{"formula": "C1 Fe1 Mn2 Zn1", "sg": "P4/mmm", "xc": "r2SCAN", "largest atomic magnetic moment [μB]": 2.96, "magnetization [T]": 0.00, "absolute DOS spin polarization at E_F [%]": 0.0, "min(E_non-FM) − E_FM [meV per magnetic atom]": -17.1}
{"formula": "Ba2IF3", "sg": "P-3m1", "xc": "HSE06", "calculated minimum vertical gap between the valence and conduction bands [eV]": 5.94}
{"formula": "ordered Cs₀.₅Li₀.₅NH₂", "sg": "P6₂22", "xc": "r2SCAN", "theoretical density [g/cm^3]": 2.98, "energy relative to competing phases [meV atom⁻¹]": -11, "cohesive energy (E_coh) [eV per atom]": 3.15}
{"formula": "K2NiF4-type Rb₂MgF₄", "xc": "DD-r²SCANH with spin-orbit coupling", "offset of the lowest direct gap above the band gap computed with DD-r²SCANH [eV]": 0.10}
{"formula": "B1 Be2 F2 H1 O3", "sg": "P1", "xc": "HSE06", "calculated electronic band gap [eV]": 8.00}
{"formula": "Co1 O6 Pb2 W1", "sg": "R3", "xc": "PBE", "calculated electronic band gap [eV]": 0.24}
{"formula": "SrAl2Te4", "sg": "P4/nbm", "xc": "PBE", "calculated minimum vertical gap between the valence and conduction bands [eV]": 1.43}
{"formula": "Bi3 Cd3 La1", "sg": "Cm", "xc": "r2SCAN", "cell volume per atom [Å3/atom]": 32.9}